DFT results

HSE06 + spin-orbit coupling predicts that electrons as charge carriers in BaSrC₂O₆ in C2/c has a highest power factor over relaxation time (300 K) of 7.6 ×10¹⁰ W/(m K² s), a highest power factor over relaxation time (600 K) of 17 ×10¹⁰ W/(m K² s) and a highest power factor over relaxation time (900 K) of 22 ×10¹⁰ W/(m K² s).
r2SCAN + spin-orbit coupling predicts that electrons as charge carriers in AlGaZnSe₄ in I4̄ has a highest power factor over relaxation time (with a coefficient of at least 100 microvolt per K, 300 K) of 1.8 ×10¹⁰ W/(m K² s) and a highest power factor over relaxation time (with a coefficient of at least 100 microvolt per K, 600 K) of 5.7 ×10¹⁰ W/(m K² s).
r2SCAN + spin-orbit coupling gives p-type conduction in PdDy₂BaO₅ in P4/mbm a Seebeck coefficient at 900 K (doping 1e+18 per cm³) of 863 μV/K, a Seebeck coefficient at 900 K (doping 1e+19 per cm³) of 664 μV/K, a Seebeck coefficient at 900 K (doping 1e+20 per cm³) of 466 μV/K and a Seebeck coefficient at 900 K (doping 1e+21 per cm³) of 268 μV/K.
HSE06 + spin-orbit coupling gives electrons in BaAg2SiTe3S in Cm a Seebeck coefficient at 900 K (doping 1e+18 per cm³) of -573 μV/K, a Seebeck coefficient at 900 K (doping 1e+19 per cm³) of -377 μV/K, a Seebeck coefficient at 900 K (doping 1e+20 per cm³) of -200 μV/K and a Seebeck coefficient at 900 K (doping 1e+21 per cm³) of -75 μV/K.
r2SCAN+rVV10 gives SnSb₄Se₇ in P3̄m1 a highest mode slope of 2.9 cm-1/GPa, a highest mode Gruneisen parameter of 0.48, a least Gruneisen parameter of modes from 50 cm-1 of 0.2 and a bulk modulus of 34 GPa.
r2SCAN + spin-orbit coupling gives p-type conduction in Sc₂Te₃ in Fddd (remark: The undoped crystal's own electrons and holes change the coefficient by 10 μV/K or more up to 10¹⁹ per cm³ at 300 K, up to 10²⁰ at 600 K and up to 10²⁰ at 900 K, and the second set's often at heavier doping and lower temperature too. Those values, of which some even have their sign reversed, hang on the overlap, and on giving electrons and holes the same relaxation time. r2SCAN can close a real gap. HSE06 gives these bands a gap of 0.26 eV) a Seebeck coefficient at 900 K (doping 1e+18 per cm³) of -12 μV/K, a Seebeck coefficient at 900 K (doping 1e+19 per cm³) of -3 μV/K and a Seebeck coefficient at 900 K (doping 1e+20 per cm³) of 67 μV/K.
r2SCAN+rVV10 predicts that BaMg2P2 in P-3m1 has an isochoric specific heat at 298 K of 0.457 J/(g K).
r²SCAN gives Hf3O3N2 in Cm a powder d of 4.00 pm/V, a largest d with pump and harmonic polarised alike of 6.10 pm/V and a Miller ratio of 0.061 pm/V.